Task: estimate the r²SCAN result for Fe3Pt4Si in I4/mmm.
Answer: formation energy -0.4 eV/atom

Q: What does PET-OMat-S (machine-learned potential) give for ScIrSi3 in I4mm?
A: The formation energy is -0.6 eV/atom.

Task: estimate the PET-OMat-S (machine-learned potential) result for TiVCr2N4 in Pmmm.
Answer: formation energy -0.9 eV/atom

Q: What does PET-OMat-S (machine-learned potential) give for NbMo8 in I4/mmm?
A: The formation energy is 0.0 eV/atom.

Q: What does r²SCAN give for NiWAs2 in P6_3/mmc?
A: The formation energy is -0.2 eV/atom.

Q: What does TPSS give for SrO6Br2 in C2/c (remark: doubtful: it includes the strain energy of another functional's geometry)?
A: The formation energy is -0.6 eV/atom.

Task: estimate the SevenNet-0 (machine-learned potential) result for Pd3Cu2AgIn2 in R3m.
Answer: formation energy -0.3 eV/atom

Task: estimate the RPA@PBEsol result for L12 CrPd3 in Pm-3m (remark: doubtful: it includes the strain energy of another functional's geometry).
Answer: formation energy -0.2 eV/atom

Q: What does HSE give for WCrNi6 in Pmm2 (remark: doubtful: it includes the strain energy of another functional's geometry)?
A: The formation energy is 0.1 eV/atom.

Task: estimate the GGA-PBEsol result for Sn6SSe3Te2 in P3m1.
Answer: formation energy -0.4 eV/atom

Task: estimate the PET-OMAD-S (machine-learned potential) result for NbRhAl5 in P4/mmm.
Answer: formation energy -0.5 eV/atom

Q: What does vdW-DF2 give for WNbSi4C6 in P3m1 (remark: doubtful: it includes the strain energy of another functional's geometry)?
A: The formation energy is 0.0 eV/atom.